1. α-cristobalite SiO2(101) with 4.9 single silanols per nm², surface O atom (bonded to Si, and to Al of the adsorbate; 0.3 Å below the adsorbate-free surface's top heavy atom) beside the adsorbed product of the step O-AlEt2* → O-Al(CH2CH2)* + C2H6 (earlier: AlEt3 monomer binds at O-H and loses Et as C2H6), coverage 0.61 per nm²: HSE06 ΔSCF on r2SCAN+rVV10 geometries (remark: its lab check passed, but had no case like this; the product may have lower forms) core-level O 1s binding energy (from the vacuum level of the adsorbate-free surface, calibrated to one measured line) 536.90 eV, core-level O 1s binding-energy shift (relative to the substrate's own line) -1.05 eV
2. Ge(100)-(2×1) with the dangling bond of every dimer atom saturated by one H, O atom (in HO3; bonded to H and O) of reacted O3 (turned into HO3 (with H from the slab, on Ge)), coverage 0.78 × 10¹⁴ cm⁻²: HSE06 ΔSCF on r2SCAN+rVV10 geometries (remark: other products may be lower; less sure, as electrons probably drifted into a level that the hole pulls down) core-level O 1s binding energy (from the vacuum level of the adsorbate-free surface, calibrated to one measured line) 537.76 eV
3. amorphous Al2O3 with 7.2 OH groups/nm², surface O atom (bonded to 3 Al, and to Hf of the adsorbate; 1.8 Å below the adsorbate-free surface's top heavy atom) beside intact adsorbed Hf(OEt)4, coverage 0.45 × 10¹⁴ cm⁻²: HSE06 ΔSCF on r2SCAN+rVV10 geometries (remark: its lab check passed, but had no case like this; one small patch, and a learned potential made the glass; the surface is metastable, as it has a lower form; a bond of the surface opens) core-level O 1s binding energy (from the vacuum level of the adsorbate-free surface, calibrated to one measured line) 535.63 eV, core-level O 1s binding-energy shift (relative to the substrate's own line) -0.36 eV
4. adsorbate-free Rh(111), O atom (in Cl2MoO; bonded to Mo, and to Rh of the surface) of reacted MoOCl4 (split into Cl2MoO (on Rh) and 2 × Cl (on Rh)), coverage 1.01 × 10¹⁴ cm⁻²: PBEsol ΔSCF on r2SCAN+rVV10 geometries (remark: its lab check passed, but had no case like this; other products may be lower) core-level O 1s binding energy (from the Fermi level, calibrated to one measured line) 530.45 eV
5. amorphous HfO2 surface with F at an areal density of 6.7 atoms/nm², surface O atom (bonded to 3 Hf, and to In of the adsorbate; 3.2 Å below the adsorbate-free surface's top heavy atom) beside intact adsorbed InMe3, coverage 0.84 × 10¹⁴ cm⁻²: PBEsol ΔSCF on r2SCAN+rVV10 geometries (remark: its lab check passed, but had no case like this; one small patch, and a learned potential made the glass; the surface is metastable, as it has a lower form) core-level O 1s binding energy (from the vacuum level of the adsorbate-free surface, calibrated to one measured line) 536.26 eV, core-level O 1s binding-energy shift (relative to the substrate's own line) 0.48 eV
6. clean Cu2O(111) slab, O atom (bonded to H and C; donating an H bond to O) of intact adsorbed hexafluoroacetylacetone (enol), coverage 0.81 × 10¹⁴ cm⁻²: HSE06 ΔSCF on r2SCAN+rVV10 geometries (remark: its lab check passed, but had no case like this; another termination may be more stable; the surface is metastable, as it has a lower form; includes a rearrangement of the slab; at best metastable, as a reacted form is lower) core-level O 1s binding energy (from the vacuum level of the adsorbate-free surface, calibrated to one measured line) 537.66 eV, core-level O 1s binding-energy shift (relative to the substrate's own line) 1.99 eV
7. clean (0001) surface of β-Si3N4, O atom (in C12H9Co2O6; bonded to C; one of 3 alike) of reacted dicobalt hexacarbonyl tert-butylacetylene (split into C12H9Co2O6 (on N and Si) and H (on N)), coverage 0.67 × 10¹⁴ cm⁻²: r2SCAN ΔSCF on r2SCAN+rVV10 geometries (remark: its lab check passed, but had no case like this; the surface is metastable, as it has a lower form; other products may be lower; less sure, as electrons probably drifted into a level that the hole pulls down) core-level O 1s binding energy (from the vacuum level of the adsorbate-free surface, calibrated to one measured line) 538.42 eV